beta-trisilicon tetranitride, As_Si center, charge 0, spin 1/2, about Cs symmetry, nucleus: N with 3 Si at 1.72 to 1.74 Å, 4.52 Å from the atom with the most spin, mean of 2 alike
functional: PBEsol on HSE06 geometries
remark: this charge is never the stable one
isotropic ¹⁴N hyperfine coupling a: 6.97 MHz
axial ¹⁴N hyperfine coupling b (A∥ = a + 2b): 0.52 MHz
quadrupole coupling eQVzz/h of ¹⁴N: -2.01 MHz
net spin on the atom (in its Voronoi cell): 0.013 electrons